Calculated properties

Crystal  Functional  Remark  Exchange-mechanism migration barrier of the adatom at the surface [eV]
a single Ru adatom on Ru(0001) with Sb in a quarter of its top layer  DFT (PBEsol)  not checked against measurements; functionals disagree on its spin; the added element's arrangement is assumed  0.740
single Ru adatom on the Cu(100) surface alloy with 25 at.% Co in the outermost layer  r2SCAN+rVV10  not checked against measurements; the added element's arrangement is assumed  0.805
a single Ag adatom on two layers of pseudomorphic Ag on Mo(110)  r2SCAN+rVV10  not checked against measurements; a lower route may have been missed; the added element's arrangement is assumed  0.837